Calculated properties

When an O atom (bonded to 1 In, 2 Ga and 1 Zn at 1.85 to 2.60 Å) in low-density amorphous structure of InGaZnO4 at 5.53 grams per cubic centimetre (defect-free, melt-quenched sample 3) is calculated with DFT (r2SCAN) (remark: such values missed their lab check; a learned potential made the glass), the electric quadrupole coupling constant C_Q of the O-17 nucleus is -3.27 MHz and the electric-field-gradient (EFG) asymmetry η is 0.33.